Calculated properties

Compound	Case	Theory	Remark	DW energy E_DW (negative if the striped state is preferred) [meV/Å]	max. polar off-centering between DWs divided by the monodomain value
neutral 180° domain wall in monolayer GeSe of the SnS type	at +4% strain along the armchair axis with the other axis held, started between two rows, two walls per 6 cells	DFT-PBEsol	not checked against measurements; the wall may be at a saddle, and functionals differ widely	58.74	0.85